First-principles data

With r²SCAN, we obtain for ordered In0.5Al0.5Sb0.25As0.75 (Cm) a min. optical phonon freq. at Γ (imag. as negative) of 46.93 cm^-1.